Simulation summary

Calculations on CaFe4Ga8 (I4/mmm) with DFT (r2SCAN) yield a magnetisation of 0.53 T and a spin polarisation at Fermi level of -39 %.
Calculations on NaNdGa4Se8 (Fddd) with r2SCAN+rVV10 (remark: 4f levels left out) yield an energy above hull of 1 meV/atom and a density of 5.09 g/cm³.
Calculations on CsSbBr6 (C2/m) with r2SCAN+rVV10 yield a nearest neighbours (Sb–Br) of 2.57 Å and a nearest neighbours (Cs–Br) of 3.70 Å.
With DFT (r2SCAN), we obtain for Ca5YIn6 (Immm) an interband ε2 (3 eV) of 8.4 and an interband ε2 (5 eV) of 5.5.
With r2SCAN+rVV10, we obtain for CuHgTeCl (Pbam) a field gradient Vzz (Cl) of 7.34 ×10²¹ V/m², a field gradient's asymmetry (Cl) of 0.01, a quadrupole coupling size (Cl) of 14.5 MHz and a highest NQR line (Cl) of 7.25 MHz.
Calculations on Pd5PtCu6 (C2/m) with DFT (r2SCAN) yield an interband ε2 (0.5 eV) of 42, an interband ε2 (0.75 eV) of 37, an interband ε2 (1 eV) of 31, an interband ε2 (1.25 eV) of 26, an interband ε2 (1.5 eV) of 23 and an interband ε2 (2 eV) of 17.
With DFT (r2SCAN), we obtain for Co2Pd2Pt (Immm) a states at the Fermi level per eV per atom of its element (Co 3d) of 0.95, a states at the Fermi level per eV per atom of its element (Pd 4d) of 0.35 and a states at the Fermi level per eV per atom of its element (Pt 5d) of 0.26.
With r2SCAN+rVV10, we obtain for CuHg2AlSe4 (I-4) an elastic constant (C16) of -0.4 GPa.
Calculations on AuInSnS3 (Cmcm) with DFT (r2SCAN) yield a nearest neighbours (Au–S) of 2.34 Å, a nearest neighbours (In–S) of 2.63 Å and a nearest neighbours (Sn–S) of 2.66 Å.
Calculations on LaAu3In4 (P4/mmm) with DFT (r2SCAN) yield an electrons per atom (filled shells, La 5d) of 2.0, a band centre from the Fermi level (filled shells, La 5d) of -2.32 eV, an electrons per atom (filled shells, La 4f) of 0.2, a band centre from the Fermi level (filled shells, La 4f) of -1.50 eV, an electrons per atom (filled shells, Au 5d) of 9.6 and a band centre from the Fermi level (filled shells, Au 5d) of -5.10 eV.
With hybrid DFT (HSE06), we obtain for K2S2O7 (C2/c) a theoretical band gap of 7.50 eV.
Calculations on NaTiCl2F2 (C2/c) with r2SCAN+U yield a distance to the next valence band of its spin of 1.76 eV.